Relaxed structures from a DFT study of a free-standing (001) film of 6 cation layers cut from brookite (Pbca) TiO2; indexed on a 9.2 × 5.4 × 5.1 Å cell, with 2 × (O replaced by 2 F) on each face per 50 Å² cell

They can include metastable forms, forms that only their symmetry keeps from distorting, and reference structures, such as a clean host or a free molecule. Many lattices were held, and may come from another functional. Learned potentials proposed many of the starting structures, and made any amorphous part.

A film (8 F, 44 O and 24 Ti atoms), relaxed in r2SCAN+rVV10:
76
Lattice="5.4414 0 0 0 9.1668 0 0 0 29.5" pbc="T T F"
F 3.428 2.202 6.984
O 0.711 2.476 7.017
F 4.952 6.63 7.313
F 2.263 6.989 7.36
Ti 4.982 1.318 7.864
Ti 2.025 3.317 7.907
F 3.506 4.576 7.988
O 0.728 9.136 7.97
O 3.475 0.154 8.617
O 0.814 4.526 8.693
Ti 2.006 8.101 8.711
Ti 4.836 5.861 8.889
O 4.869 2.121 9.487
O 2.114 2.469 9.482
O 3.333 6.685 9.793
O 0.588 7.057 9.777
Ti 3.266 1.065 10.333
Ti 0.517 3.492 10.412
O 4.595 4.674 10.565
O 1.895 9.06 10.555
O 4.623 0.066 11.239
O 1.896 4.515 11.264
Ti 3.244 5.821 11.444
Ti 0.547 7.967 11.473
O 3.33 2.102 12
O 0.604 2.48 12.025
O 4.838 6.695 12.355
O 2.111 7.063 12.371
Ti 4.921 1.196 12.904
Ti 2.248 3.385 12.897
O 3.549 4.672 13.128
O 0.81 9.076 13.114
O 3.532 0.089 13.812
O 0.826 4.501 13.815
Ti 4.916 5.748 14.029
Ti 2.185 8.001 14.057
O 4.852 2.112 14.564
O 2.138 2.481 14.571
O 3.311 6.693 14.933
O 0.585 7.062 14.931
Ti 0.537 3.419 15.444
Ti 3.249 1.166 15.469
O 4.632 4.673 15.688
O 1.896 9.086 15.683
O 4.615 0.089 16.372
O 1.913 4.493 16.385
Ti 3.244 5.781 16.597
Ti 0.474 7.971 16.601
O 3.326 2.109 17.146
O 0.612 2.477 17.127
O 4.834 6.687 17.502
O 2.12 7.067 17.472
Ti 2.176 3.382 18.026
Ti 4.92 1.237 18.057
O 0.826 9.099 18.236
O 3.541 4.65 18.26
O 3.569 0.09 18.936
O 0.827 4.476 18.944
Ti 2.205 8.075 19.089
Ti 4.899 5.648 19.166
O 4.831 2.104 19.706
O 2.136 2.475 19.723
O 3.294 6.703 20.01
O 0.609 7.051 20.02
Ti 3.327 1.279 20.611
Ti 0.714 3.518 20.788
O 1.907 9.11 20.806
O 4.689 4.738 20.883
O 1.995 4.553 21.528
F 4.656 9.159 21.512
Ti 3.182 5.901 21.634
Ti 0.697 7.901 21.593
F 0.46 2.405 22.139
F 3.213 2.046 22.187
F 4.735 6.785 22.516
O 2.011 7.06 22.481
